[optB88-vdW//rev-vdW-DF2] reaction ring-C6* → chain-C6* on Al/Ni-terminated NiAl(110), chain-C6: a chain of bare carbon atoms, ring-C6: a ring of bare carbon atoms (remark: not checked against measurements): reaction energy with each species adsorbed separately = -1.19 eV
[r2SCAN ΔSCF on r2SCAN+rVV10 geometries] clean β-Si3N4(0001) slab, Si atom (in C3H9Si; bonded to 3 C, and to N of the surface) of the adsorbed product of the step SiMe3(NMe2) → SiMe3* + NMe2*, surface coverage 0.67 nm⁻² (remark: its lab check passed, but had no case like this; the surface is metastable, as it has a lower form; the product may have lower forms): Si 2p3/2 BE (vs. E_vac of the adsorbate-free surface, one-point calibration to experiment) = 106.65 eV, Si 2p3/2 CLS relative to the substrate component = -0.16 eV, initial-state contribution to the Si 2p3/2 core-level shift relative to the substrate peak = -0.24 eV, final-state relaxation term in BE(Si 2p3/2) − BE(substrate Si 2p3/2) = 0.08 eV
[PBEsol] Y3Ni7B2 in P63/mmc, r2SCAN structure: mean Fermi velocity v_F = 2.65 ×10⁵ m/s
[HISS] Si dangling bond (backed by two N and one O) with As in place of the Si near the interface of SiO2 on Si3N4, 0.7 Å from interface 2 on the amorphous Si3N4 side (remark: one site in one model; shallow levels aren't counted): stable charge state at the a-Si3N4 VBM = 0.00 e, stable charge state at the CBM of amorphous Si3N4 = -2 e
[r2SCAN on HSE06 geometries] 4H-SiC in P6_3mc, hexagonal, B_C defect, 4H polytype, charge +1, spin 1, on the quasi-cubic site of C, about Cs symmetry, nucleus: C with 4 Si at 1.89 to 1.90 Å, 3.08 Å from the atom with the most spin, mean of 2 alike (remark: the ground state is unsure): net unpaired spin inside the atomic Voronoi polyhedron = 0.102 electrons
[HSE06 on r2SCAN+rVV10 geometries] La-doped wurtzite AlN with La on 25% of cation sites, filling adjacent (0001) planes one after another, free of stress, Al36La12N48 per cell, coherent 180° polarization switching through the hexagonal layered form (remark: the band's highest image may be no saddle): computed energy band gap (at the transition state) = 1.92 eV
[optB88-vdW//rev-vdW-DF2] the reaction HN(CH3)2* → N(CH3)2* + H* on Si-terminated tetragonal MoSi2(112) precovered with 2.4 N(CH3)2 per nm², 1.24 nm² cell (remark: the same calculation in rev-vdW-DF2 missed its lab check on clean surfaces' barriers): reaction barrier measured from the adsorbed reactant = 1.09 eV, activation barrier for the back reaction starting from separately adsorbed products = 1.36 eV, ΔE_a,app (covered − clean), with gas-phase reference states = 0.16 eV
[HSE06 at r2SCAN's lattice] baddeleyite (ZrO2), H_i–C_O, charge +1, at a 3-fold site of O, C1 symmetry, local vibrational mode: the 3rd highest of 3, mainly a stretch of O-C (remark: its lab check passed, but had no case like this): harmonic frequency = 908 cm⁻¹
[transition-state theory on optB88-vdW//r2SCAN+rVV10] amorphous Al2O3 with 7.2×10¹⁴ OH/cm², reaction O-[C3H9Si]* + Hf(NMe2)4 → O-Hf(NMe2)3* + [C3H9Si]NMe2 (Hf(NMe2)4 = tetrakis(dimethylamido)hafnium) at a full inhibitor layer of (dimethylamino)trimethylsilane (bound by SiMe3(NMe2) + H* → SiC3H9* + C2H7N; 2.7 per nm²), 1.11 nm² supercell, gas pressure 10 Pa (remark: not checked against measurements; from a constrained structure, not a true saddle; one patch of a glass that a learned potential made; the slab has a lower form; the true top may be higher; with estimated vibrations): lg(k/s⁻¹) for the reaction starting from the adsorbed state, 250 °C = -12.5
[DD-r2SCAN] c-Si, Al_i defect, total magnetic moment 1 μB for q = +2 and 0 μB for q = +1 (remark: such values missed their lab check): vertical emission energy for radiative electron capture at charge state +2 = 0.93 eV, vertical defect-to-conduction-band transition energy, initial charge +1 = 0.95 eV, vertical emission energy for radiative capture of a hole by the defect in charge state +1 = 0.19 eV, vertical hole photoionization energy of the defect in charge state +2 = 0.21 eV
[r2SCAN+rVV10] hydrogenated amorphous carbon (a-C:H) with 36% H (modelled as C96H54), reaction C=C + HF → C(F)-CH of one molecule with one C=C bond, at one 1.34 Å bond picked for a low transition state, with the attacked C bonded to 3 C, and the double bond's other C to 1 H and 2 C at angles of 116° and 128° to the bond, at the transition state (remark: the glass is a bond-switching model): imaginary frequency (rest of the glass fixed) = 489 cm⁻¹, distance from the attacked C to the double bond's other C = 1.45 Å, r(C_attacked–F_molecule) = 2.44 angstrom, distance between the attacking molecule's fluorine and the transferring hydrogen = 1.57 angstrom, distance from the double bond's other C to the transferred H = 1.16 Å
[r2SCAN+rVV10] monoclinic HfO2, space group P21/c, doped with lanthanum (6.25% of cation sites) and containing 1.56% compensating oxygen vacancies, in-plane cell vectors of the polar phase's (111) plane scaled by +1% biaxial strain, own orientation of lowest energy, one special quasi-random Hf30La2O63 cell: effective coordination number of La = 6.1, average length of bonds to La = 2.364 angstrom, effective coordination number of Hf = 6.6, average length of bonds to Hf = 2.119 angstrom, effective coordination number of O = 3.3, average length of bonds to O = 2.121 angstrom
[rev-vdW-DF2] Co(cyclo[C(CHCH3)CHCHCHCH])(EtCp) adsorbed on Si-terminated CoSi2(111) (remark: this method missed its lab check): formation energy relative to Co(s), CH4(g) and H2(g) = 13.05 eV
[r2SCAN] Ir in Fm-3m, cubic, vacancy-mediated migration of Si, substituting for Ir, as a complex with a vacant Ir site (remark: not checked against measurements): migration barrier in all three dimensions = 1.70 eV, maximum saddle-point energy of the dopant-moving jumps, with the lowest dopant–vacancy pair as zero = 0.09 eV, solute–vacancy binding energy (positive = attractive) = 0.15 eV
[r2SCAN] amorphous indium gallium zinc oxide with an atomic ratio of In:Ga:Zn = 2:1:2, O atom (bonded to 1 In, 1 Ga and 1 Zn; 3.27 Å from the defect) at an O vacancy (charge +2; the missing O was bonded to 2 Ga and 1 Zn; nearest metals Zn at 2.1 Å, Ga at 2.3 Å, Ga at 2.8 Å, Zn at 3.1 Å and In at 3.1 Å) (remark: not checked against measurements; a learned potential made the glass; without the cell's charged background, about 0.2 eV higher per unit of positive charge; with the core hole its sign may differ): initial-state contribution to the O 1s binding energy shift from the average over O atoms in the defect-free film = -0.12 eV, initial-state oxygen 1s core-electron binding energy minus that of the same atom without the defect = 0.06 eV
[a mean-field microkinetic model on rev-vdW-DF2 (worse than guessing on published processes)] thermal ALD of RuSi on Ru/Si-terminated CsCl-type RuSi(110) from Ru(C6H6)(chd), then SiHCl3, then H2, doses: 10 Pa for 2 s then 100 Pa for 10 s then 100 Pa for 10 s, with 5 s purges, chd: 1,3-cyclohexadiene (remark: this model missed its lab check; growth from the precursor alone may be false; the model has no sink for the precursor's carbon, so any that stays limits growth; some by-products' volatility is assumed; no growth of RuSi, with solid C favoured; that may be false, as this functional puts deposition too far uphill; the amount may depend on the film's assumed reach): net per-cycle Ru growth at 300 °C = 0.0055 atoms/nm², net per-cycle Si growth at 300 °C = 0.0082 atoms/nm²
[LDA] perovskite polymorph of NdInO3, SG Pnma, σ_ij = 0, pseudocubic a ≤ b ≤ c (remark: not checked against measurements): average cation–anion–cation bond angle between linked octahedra = 140.9 °, maximum absolute deviation of the lattice angles α, β, γ from 90° = 3.3 °
[HISS] H interstitial near the interface between HfO2/SiO2 and Si0.5Ge0.5(001) strained to Si, 6.7 Å into the Si0.5Ge0.5 from interface 1, the upper (001) face of Si0.5Ge0.5 against SiO2, bonded to 1 Ge + 1 Si at charge +1, bonded to 1 Si at charge -1, Fermi level at the VBM of Si0.5Ge0.5, against H2 molecules (remark: one site in one model; not checked against measurements): ΔE_f, charge state 0 = 1.86 eV, ΔE_f, charge state -1 = 2.11 eV
[ωB97M-V//ωB97X-D3(BJ)] gas-phase negative ion formation via e⁻ + SO2(OH) → SO(OH) + O⁻ (remark: not checked against measurements): thermodynamic energy threshold E_thr at 0 K = 2.24 eV
[PBE0-D3(BJ)//ωB97X-D3(BJ)] gaseous Ta(OEt), name: ethoxotantalum (remark: not checked against measurements; a ground state's spin is unsure): adiabatic ionisation potential (AIP) = 6.24 eV
[RPBE-D3//r2SCAN+rVV10] CoCp(CO)2 adsorbed on amorphous SiO2 with 4.1 OH per nm², associative (non-dissociative) adsorption at 0.69 nm⁻² (remark: the same calculation in r2SCAN+rVV10 missed its lab check; one small patch, and a learned potential made the glass; the surface is metastable, as it has a lower form): adsorption energy E_ads (negative = exothermic) = -0.88 eV
[rev-vdW-DF2] WC-type MoP (remark: not checked against measurements): free energy of formation from the elements (solid Mo + black phosphorus) at 200 °C, harmonic approximation = -0.654 eV atom⁻¹, free energy of formation from the elements (solid Mo + black phosphorus) at 300 °C, harmonic approximation = -0.649 eV atom⁻¹, free energy of formation from the elements (solid Mo + black phosphorus) at 400 °C, harmonic approximation = -0.643 eV atom⁻¹
[LAK on r2SCAN geometries] amorphous indium zinc oxide with an atomic In:Zn ratio of 1:5, O atom (bonded to 2 In and 2 Zn; 3.83 Å from the defect) at an O vacancy holding two H (charge +2; as one H on metal and a hydroxyl; the missing O was bonded to 3 In; nearest metals In at 2.1 Å, In at 2.2 Å, In at 2.9 Å, Zn at 3.5 Å and In at 3.6 Å) (remark: such values missed their lab check; a learned potential made the glass; the sign means little, as η is near 1): ¹⁷O quadrupolar coupling constant C_Q = -3.03 MHz
[PBEsol] perovskite polymorph of SrTiO3, (110) film at +3% biaxial strain, space group Cc, pseudocubic axes a ≤ b (remark: not checked against measurements; the cell is polar, so this may be a frozen ferroelectric's response; omits the quantum motion that keeps real SrTiO3 non-polar): ionic polarization calculated from formal charges = 29.0 μC/cm²